DFT results

- TiSiCO$_6$ (P2, #3): GGA-PBE (remark: doubtful) hole eff. mass (directional harmonic avg.) 2.060 m₀